Simulation summary

Cs2CdS2 (space group I4/mmm) | r2SCAN+rVV10 | formation energy from the elements -1.05 eV/atom
Ba2AsI (space group R-3m) | r²SCAN | formation energy from the elements -1.76 eV/atom
ZnCo2O4 (space group Fd-3m) | r²SCAN | formation energy from the elements -1.50 eV/atom
LiNiGa2 (space group Fm-3m) | r2SCAN+rVV10 | formation energy from the elements -0.39 eV/atom
rock-salt BaSe (space group Fm-3m) | r²SCAN | formation energy from the elements -2.39 eV/atom; vs experimental value: formation enthalpy = -378.7 kJ/mol (powder, 298.15 K, aqueous solution calorimetry)
SrSn3S4 (space group R3) | r2SCAN+rVV10 | formation energy from the elements -0.99 eV/atom
AgBiW2O8 (space group I-4) | r²SCAN | formation energy from the elements -1.87 eV/atom
ScIr2Si2 (space group I4/mmm) | r²SCAN | formation energy from the elements -1.06 eV/atom
BaBiO2I (space group Cmcm) | r²SCAN | formation energy from the elements -2.02 eV/atom
Rb3Cd2Br2F5 (space group I4/mmm) | r²SCAN | formation energy from the elements -2.42 eV/atom
AcPtP (space group P-6m2) | r²SCAN | formation energy from the elements -1.48 eV/atom
NaBO2 (space group I-42d) | r²SCAN | formation energy from the elements -2.36 eV/atom; vs experimental value: NaBO2 (R-3c): formation enthalpy = -977 kJ/mol (298 K)
trigonal BaSi2, non-spin-polarized | r2SCAN+rVV10 | formation energy from the elements -0.46 eV/atom; vs experimental value: BaSi2 (Pnma): formation enthalpy = -36.6 kcal/mol (298 K)
YbPdSb (space group F-43m) | r2SCAN+rVV10 | formation energy from the elements -1.04 eV/atom
orthorhombic perovskite LaScO3 | r2SCAN+rVV10 | formation energy from the elements -3.90 eV/atom
LiCaPt2Al2 (space group P-3m1) | r2SCAN+rVV10 | formation energy from the elements -0.91 eV/atom